Computed values

formula & symmetry & functional & remark & enthalpy of formation [eV/atom] \\
\hline
I6 K2 Li1 Y1 & Fm-3m & DFT (PBEsol) & - & -1.6 \\
Bi1 N3 Nb3 Ta1 & Cm & optB88-vdW & doubtful: it includes the strain energy of another functional's geometry & -0.6 \\